gas-phase ion-pair formation e⁻ + Nb(SiMe3)F4 → Nb(SiMe3)F3⁺ (rearranged) + F⁻ + e⁻ by r²SCAN-D4//ωB97X-D3(BJ) (remark: not checked against measurements; a ground state's spin is unsure) → thermochemical threshold E<sub>th</sub>(0 K) 9.39 eV
gas-phase ion-pair formation e⁻ + Pt(OH)(dmap) → Pt(OH)⁻ + dmap⁺ (rearranged) + e⁻, dmap: 1-dimethylamino-2-propoxo by PBE0-D3(BJ)//ωB97X-D3(BJ) (remark: not checked against measurements) → thermochemical threshold E<sub>th</sub>(0 K) 6.67 eV
the gas-phase dissociative ionization e⁻ + Si(OMe)3(acac) → Si(OMe)2(acac) + OCH3⁺ (rearranged) + 2 e⁻, acac: acetylacetonato by PBE0-D3(BJ)//ωB97X-D3(BJ) (remark: not checked against measurements) → thermochemical threshold E<sub>th</sub>(0 K) 10.12 eV
gas-phase ion-pair formation e⁻ + MgCp(NHtBu) → MgCp⁻ + NHtBu⁺ (rearranged) + e⁻ by PBE0-D3(BJ)//ωB97X-D3(BJ) (remark: not checked against measurements) → thermochemical threshold E<sub>th</sub>(0 K) 7.15 eV
the gas-phase ion-pair formation e⁻ + WCl5(thf) → WCl4(thf)⁺ + Cl⁻ + e⁻, thf: tetrahydrofuran by r²SCAN-D4//ωB97X-D3(BJ) (remark: not checked against measurements) → thermochemical threshold E<sub>th</sub>(0 K) 6.47 eV
gas-phase dissociative electron attachment e⁻ + SiMe3(hfac) → SiMe2(hfac) + CH3⁻, hfac: hexafluoroacetylacetonato by B2GP-PLYP-D3(BJ)//ωB97X-D3(BJ) (remark: not checked against measurements) → thermochemical threshold E<sub>th</sub>(0 K) 1.57 eV
gas-phase ion-pair formation e⁻ + TeCl(NHtBu) → Te(NHtBu)⁺ + Cl⁻ + e⁻ by ωB97M-V//ωB97X-D3(BJ) (remark: not checked against measurements; a ground state's spin is unsure; spin-contaminated) → thermochemical threshold E<sub>th</sub>(0 K) 6.69 eV
the gas-phase dissociative electron attachment e⁻ + SbH2(OSiMe3) → SbH2 + OSiMe3⁻ by r²SCAN-D4//ωB97X-D3(BJ) (remark: not checked against measurements) → thermochemical threshold E<sub>th</sub>(0 K) 0.43 eV
the gas-phase dissociative ionization e⁻ + MoCl5(SH) → MoCl5⁺ + SH + 2 e⁻ by CCSD(T)//ωB97X-D3(BJ) (remark: not checked against measurements; some of this molecule's thresholds have a large triples correction) → thermochemical threshold E<sub>th</sub>(0 K) 10.01 eV
gas-phase dissociative ionization e⁻ + ScEt2(OH) → ScEt2⁺ (rearranged) + OH + 2 e⁻ by CCSD(T)//ωB97X-D3(BJ) (remark: not checked against measurements) → thermochemical threshold E<sub>th</sub>(0 K) 11.12 eV
gas-phase DEA of AlCl2(hmds) with loss of a neutral bis(trimethylsilyl)aminyl radical to give AlCl2⁻, hmds: bis(trimethylsilyl)amido by ωB97M-V//ωB97X-D3(BJ) (remark: not checked against measurements) → thermochemical threshold E<sub>th</sub>(0 K) 2.52 eV
dissociative ionization of gaseous TiF<sub>4</sub>(NH<sub>3</sub>) by electron impact to give TiF<sub>4</sub> + NH<sub>3</sub>⁺ + 2 e⁻ by CCSD(T)//ωB97X-D3(BJ) (remark: not checked against measurements) → thermochemical threshold E<sub>th</sub>(0 K) 10.94 eV
gas-phase ion-pair formation e⁻ + GaMe3(NCMe) → GaMe3⁻ + MeCN⁺ + e⁻, NCMe: acetonitrile by CCSD(T)//ωB97X-D3(BJ) (remark: not checked against measurements) → thermochemical threshold E<sub>th</sub>(0 K) 12.72 eV
gas-phase DEA reaction MgCl(NiPr<sub>2</sub>) + e⁻ → Mg(NiPr<sub>2</sub>) + Cl⁻ by B2GP-PLYP-D3(BJ)//ωB97X-D3(BJ) (remark: not checked against measurements) → thermochemical threshold E<sub>th</sub>(0 K) 1.39 eV
gas-phase dissociative ionization e⁻ + CoCp(C2Me2)(CO) → CoCp(CO) + MeC≡CMe⁺ + 2 e⁻, C2Me2: 2-butyne by B2GP-PLYP-D3(BJ)//ωB97X-D3(BJ) (remark: not checked against measurements; the double hybrid and the other functionals disagree) → thermochemical threshold E<sub>th</sub>(0 K) 11.21 eV
the gas-phase dissociative ionization e⁻ + Sc(NHMe)3 → Sc(NHMe)2 + NHMe⁺ (rearranged) + 2 e⁻ by ωB97M-V//ωB97X-D3(BJ) (remark: not checked against measurements) → thermochemical threshold E<sub>th</sub>(0 K) 9.95 eV
gas-phase dissociative ionization e⁻ + AsMe2(OSiMe3) → AsMe(OSiMe3) + CH3⁺ + 2 e⁻ by PBE0-D3(BJ)//ωB97X-D3(BJ) (remark: not checked against measurements) → thermochemical threshold E<sub>th</sub>(0 K) 12.66 eV
the gas-phase ion-pair formation e⁻ + Co(CO)2(NO)(NCMe) → Co(CO)(NO)(NCMe)⁻ (rearranged) + CO⁺ + e⁻, NCMe: acetonitrile by B2GP-PLYP-D3(BJ)//ωB97X-D3(BJ) (remark: not checked against measurements; the double hybrid and the other functionals disagree) → thermochemical threshold E<sub>th</sub>(0 K) 15.32 eV
gas-phase dissociative ionization e⁻ + SeMe(NiPr2) → SeMe + NiPr2⁺ (rearranged) + 2 e⁻ by ωB97M-V//ωB97X-D3(BJ) (remark: not checked against measurements) → thermochemical threshold E<sub>th</sub>(0 K) 6.53 eV
gas-phase dissociative ionization e⁻ + HfF2(NMe2) → HfF2 + NMe2⁺ (rearranged) + 2 e⁻ by r²SCAN-D4//ωB97X-D3(BJ) (remark: not checked against measurements; the spin-orbit correction may lower a closed shell slightly too much) → thermochemical threshold E<sub>th</sub>(0 K) 10.03 eV
gas-phase dissociative electron attachment e⁻ + SePhCl → SeCl⁻ + Ph by B2GP-PLYP-D3(BJ)//ωB97X-D3(BJ) (remark: not checked against measurements) → thermochemical threshold E<sub>th</sub>(0 K) 0.79 eV
the gas-phase dissociative ionization e⁻ + Hf(NiPr2)(OMe)3 → Hf(OMe)3⁺ + NiPr2 + 2 e⁻ by ωB97M-V//ωB97X-D3(BJ) (remark: not checked against measurements) → thermochemical threshold E<sub>th</sub>(0 K) 9.96 eV
gas-phase dissociative ionization e⁻ + CoCp(CO)(NMe3) → CoCp(CO)⁺ + NMe3 + 2 e⁻ by PBE0-D3(BJ)//ωB97X-D3(BJ) (remark: not checked against measurements; a ground state's spin is unsure) → thermochemical threshold E<sub>th</sub>(0 K) 7.87 eV
gas-phase dissociative electron attachment e⁻ + Sc(SMe)3 → Sc(SMe)2⁻ (rearranged) + SMe by CCSD(T)//ωB97X-D3(BJ) (remark: not checked against measurements) → thermochemical threshold E<sub>th</sub>(0 K) 2.88 eV